DFT results

SrPbSe2 (11-20) surface [R-3m], 8.7-Å-thick slab
functional: LDA
remark: doubtful: it includes the strain energy of another functional's geometry
surface energy: 0.67 J/m2

Ti6GaSi [P-6m2], Ge substituting for Si, 1 in 6
functional: GAM
density of states within about 0.4 eV of the Fermi level: 0.990 states/eV per atom

Ti6ZnBi [Pm-3], neutral Bi on the Zn site, relative to the pure elements, supercell of 32 atoms
functional: PBEsol
formation energy: -0.27 eV

Ga2BAs3 [I-4m2]
functional: HISS
calculated smallest direct gap: 1.634 eV

LaZrPd2Sb2 [P-3m1]
functional: r2SCAN+SOC
density of states within about 0.2 eV of the Fermi level: 0.513 states/eV per atom

ScGa [Cmcm]
functional: r2SCAN
calculated band gap: 0.00 eV

NpSb2 [Cmce], (110) surface, 4.3 Å film
functional: PBEsol
work function: 4.12 eV

GdSF [P4/nmm], Bi substituting for S, 1 in 8
functional: r2SCAN
net spin moment of the cell: 57 μB
largest spin moment on one atom: 7.016 μB

IrGa4Al [I4/mcm]
functional: r2SCAN+SOC
formation energy: -0.34 eV/atom

Ti8C3N2 (110) surface [C2/m], 10.2-Å-thick slab
functional: GAM
work function: 3.26 eV

In2Ga4PAs5 [P3m1]
functional: DD-r2SCANH
calculated widest gap near the Fermi level: 0.857 eV
calculated gap between filled and empty levels: 0.857 eV

Cr3Si-type Nb3Pt, Li replacing Nb, on 1 of 24 sublattice sites
functional: r2SCAN+SOC
substitution energy: 0.76 eV

ordered Cd0.25Zn0.75S0.75Te0.25 [Cm]
functional: Stillinger-Weber (force field)
volume: 23.1 Å³/atom

ordered Sr0.5Ca0.5Co2B2 [F222]
functional: HSE06
density of states within about 0.4 eV of the Fermi level: 0.141 states/eV per atom

Li5CuO4 (100) surface [C2/m], 8.9-Å-thick slab
functional: HSE06
ionization potential: 6.53 eV

CsRbIn2O2 [Cm], neutral H interstitial, 36-atom cell
functional: r2SCAN
largest shift of a host atom: 0.098 Å

RbFeS2O8 [P-3], neutral Fe on the S site, calculated in a cell of 36 atoms
functional: PBEsol+DMFT
remark: not the ground state
largest lasting moment of a d shell in the paramagnet: 4.671 μB
largest instantaneous moment of a d shell: 4.704 μB

ZrGeO4 (zirconium germanate) [I4_1/a], (101) surface plane, 4.4-Å-thick slab
functional: r2SCAN
surface energy: 1.23 J/m2

VNi [P4/nmm]
functional: r2SCAN
volume: 11.8 Å³/atom

CaAu2AgZn2 [P-3m1], (10-10) surface, 7.7 Å film
functional: r2SCAN+SOC
remark: doubtful
density of states within about 0.2 eV of the Fermi level: 0.291 states/eV per atom

PdZrMoSe6 [Cm], neutral Se-site vacancy (site 1 of 6), relative to the pure elements, supercell of 27 atoms
functional: OFR2
remark: doubtful: it includes the strain energy of another functional's geometry
formation energy: 1.31 eV

Sr2Mg5Si3 [P4mm]
functional: PBEsol
density of states within about 0.4 eV of the Fermi level: 0.306 states/eV per atom

Ti4Ru2Fe4Ir2ZnGa3 [Fmm2]
functional: PBEsol
density: 10.22 g/cm³
mean distance to the nearest neighbour: 2.552 Å
lattice constant a: 8.374 Å
lattice constant b: 8.375 Å
lattice constant c: 11.83 Å
mean distance from Ga to its 8 nearest neighbours: 2.561 Å

Fe5Ni7 [C2/m], (100) surface, 5.3 Å film
functional: HSE06
remark: doubtful: it includes the strain energy of another functional's geometry
surface energy: 1.91 J/m2